First-principles data

Calculations on Ag2ZrBaSb4 (space group P4mm) with PET-OMAD-S (machine-learned potential) yield a Hill shear modulus of 26.33 GPa, a Hill Young's modulus E_H of 68.80 GPa, an elastic modulus C11 of 91.23 GPa, an elastic modulus C12 of 55.05 GPa, an elastic modulus C13 of 43.31 GPa and an elastic modulus C33 of 74.32 GPa.